Calculations on Y5Ga2Pb13 (P2/m, monoclinic) with r2SCAN yield a frequency of the lowest-lying optical mode of 30 cm^-1, a highest zone-centre vibrational wavenumber excluding the longitudinal-optical (LO) shift of 136 cm^-1 and an in-phase vibration frequency of Y and its periodic replicas of 92 cm^-1.

Calculations on Pb3Bi2Te6 (P3112) with r²SCAN+rVV10 yield a frequency of the lowest-lying optical mode of 25 cm^-1 and a highest zone-centre vibrational frequency including the LO shift of 129 cm^-1.

With r²SCAN+U+rVV10, we obtain for Cu2MgO3 (Pmmn) a frequency of the lowest-lying optical mode of 99 cm^-1.

With r²SCAN+rVV10, we obtain for La2CuSbSe5 (Pnma) a frequency of the lowest-lying optical mode of 24 cm^-1 and a highest zone-centre vibrational frequency including the LO shift of 244 cm^-1.

Calculations on Gd3W2P3N12 (Ia-3d) with r2SCAN yield a frequency of the lowest-lying optical mode of -110 cm^-1.

With r2SCAN, we obtain for La2Lu6Ga (I4/mmm, tetragonal) a frequency of the lowest-lying optical mode of 33 cm^-1, a highest zone-centre vibrational wavenumber excluding the longitudinal-optical (LO) shift of 130 cm^-1 and an in-phase vibration frequency of La and its periodic replicas of 64 cm^-1.

With r²SCAN+rVV10, we obtain for SrLa2Si2O8 (R-3m, rhombohedral) a frequency of the lowest-lying optical mode of -71 cm^-1 and a highest zone-centre vibrational frequency including the LO shift of 1052 cm^-1.

With r²SCAN+rVV10, we obtain for Sr2Mg2O(BO3)2 (R-3m, rhombohedral) a frequency of the lowest-lying optical mode of 24 cm^-1, a highest zone-centre vibrational frequency including the LO shift of 1361 cm^-1, a total bandwidth of hyperbolic dispersion of 324 cm^-1 and a lowest polar phonon frequency of 24 cm^-1.

With r²SCAN+rVV10, we obtain for Bi2GeTe4 (R-3m, rhombohedral) a frequency of the lowest-lying optical mode of 30 cm^-1 and a highest zone-centre vibrational frequency including the LO shift of 155 cm^-1.

Calculations on CaCu2SnGeTe4 (R3m) with r²SCAN+rVV10 yield a frequency of the lowest-lying optical mode of -28 cm^-1 and a highest zone-centre vibrational frequency including the LO shift of 227 cm^-1.

Calculations on WO2(SeO3) (P2_1/m, monoclinic) with r²SCAN+D4 yield a frequency of the lowest-lying optical mode of 52 cm^-1, a highest zone-centre vibrational frequency including the LO shift of 1047 cm^-1, a total bandwidth of hyperbolic dispersion of 586 cm^-1 and a lowest polar phonon frequency of 105 cm^-1.

Calculations on LiBi3S5 (P-1, triclinic) with r²SCAN+rVV10 yield a frequency of the lowest-lying optical mode of 39 cm^-1 and a highest zone-centre vibrational frequency including the LO shift of 292 cm^-1.

With r²SCAN+U+rVV10, we obtain for Cu2TiO3 (Pmmn, orthorhombic) a frequency of the lowest-lying optical mode of -59 cm^-1 and a highest zone-centre vibrational frequency including the LO shift of 690 cm^-1.